Computed values

PBEsol on HSE06 geometries gives the Li–Be complex (Li_Ga–Beᵢ) in gallium mononitride (charge +1, spin 1/2, about Cs symmetry, nucleus: Ga with 4 N at 1.94 to 1.95 Å, 4.73 Å from the atom with the most spin, mean of 2 alike) a nuclear quadrupole coupling constant (NQCC) of gallium-69 of -2.37 MHz and a Voronoi spin population of the atom of 0.002 electrons.
DD-PBE0 on HSE06 geometries gives a substitutional W impurity at the Ga site (W_Ga) in monoclinic gallium sesquioxide (charge 0, spin 3/2, on the Ga site with 6 O at a mean 2.00 Å, about Cs symmetry, nucleus: Ga with 4 O at 1.83 to 1.87 Å, 3.33 Å from the atom with the most spin) a nuclear quadrupole coupling constant (NQCC) of gallium-69 of 18.8 MHz and a Voronoi spin population of the atom of 0.006 electrons.